First-principles data

At the PBEsol on HSE06 geometries level, an O vacancy (charge 0; 0.3 Å into the Si from the interface; nearest its centre are Si at 1.3 Å, Si at 1.4 Å and O at 2.1 Å) in a stack of SiO2 on (001)-oriented Si (remark: atoms' shifts narrowly missed their lab check; one small model of the interface) shows a defect-induced Si 2p core-level binding-energy shift without final-state effects, for an individual atom 1.3 Å from the defect centre of -0.20 eV, a defect-induced Si 2p core-level binding-energy shift without final-state effects, for an individual atom 1.4 Å from the defect centre of -0.17 eV, a defect-induced O 1s core-level binding-energy shift without final-state effects, for an individual atom 2.1 Å from the defect centre of 0.05 eV, a defect-induced O 1s core-level binding-energy shift without final-state effects, for an individual atom 2.5 Å from the defect centre of 0.00 eV, a mean initial-state Si 2p core-level shift (CLS) in binding energy due to the defect for 2 atoms at 3.1 Å from its centre of 0.10 eV and a defect-induced Si 2p core-level binding-energy shift without final-state effects, for an individual atom 3.2 Å from the defect centre of -0.01 eV.